Calculated properties

[LAK on r²SCAN geometries] non-crystalline In–Ga–Zn oxide with [In]:[Ga]:[Zn] = 1:3:6, Ga atom (bonded to 3 O; to 4 O without the defect; 1.26 Å from the defect) at an O vacancy holding one H (charge -1; as H on metal; the missing O was bonded to 2 Ga and 2 Zn; nearest metals Ga at 1.3 Å, Zn at 1.8 Å, Zn at 2.0 Å, Zn at 3.1 Å and Ga at 3.6 Å) (remark: such values missed their lab check; a learned potential made the glass; metals trap two of the electrons, and in HSE06 such forms are almost never as stable as charge +1; includes a lasting rearrangement of the glass): ⁷¹Ga quadrupole coupling C_Q (eQV_zz/h) = -32.1 MHz
[HSE06 on r²SCAN geometries] amorphous In-Ga oxide (In:Ga = 3:1), Ga atom (bonded to 4 O; to 5 O without the defect; 3.62 Å from the defect) at an O vacancy (charge 0; the missing O was bonded to 4 In; nearest metals In at 1.8 Å, In at 2.2 Å, In at 2.3 Å, In at 2.4 Å and Ga at 3.6 Å) (remark: such values missed their lab check; a learned potential made the glass): ⁷¹Ga quadrupole coupling C_Q (eQV_zz/h) = 18.9 MHz
[DFT-r2SCAN] non-crystalline In–Ga–Zn oxide with [In]:[Ga]:[Zn] = 1:1:4, Ga atom (bonded to 4 O; 3.14 Å from the defect) at an O vacancy holding one H (charge -1; as H on metal; the missing O was bonded to 2 Ga and 1 Zn; nearest metals Ga at 1.8 Å, Zn at 1.9 Å, Ga at 2.7 Å, Ga at 3.1 Å and Ga at 3.4 Å) (remark: such values missed their lab check; a learned potential made the glass; it may ionize in a larger cell; metals trap two of the electrons, and in HSE06 such forms are almost never as stable as charge +1): ⁷¹Ga quadrupole coupling C_Q (eQV_zz/h) = -9.2 MHz, quadrupolar asymmetry parameter ηQ = 0.78
[HSE06 on r²SCAN geometries] amorphous In-Ga-Zn oxide (In:Ga:Zn = 4:1:1), Ga atom (bonded to 5 O at 1.93 to 1.99 Å), defect-free, quenched sample 1 (remark: such values missed their lab check; a learned potential made the glass): ⁷¹Ga quadrupole coupling C_Q (eQV_zz/h) = 17.4 MHz